We ran DFT (r2SCAN) on Mn₂GeO₆ in Cmmm and found that its net magnetization is 0.00 μB/atom.
We ran DFT (r2SCAN) on the (001) surface of Ag3Au6Zn in P21/m and found that its electron work function is 4.65 eV.